DFT results

Cd2HfZrO6 in R3 by r2SCAN (remark: doubtful: it includes the strain energy of another functional's geometry) → energy of mixing from CdZrO3 and CdHfO3 in the R3c structure 0.508 meV/atom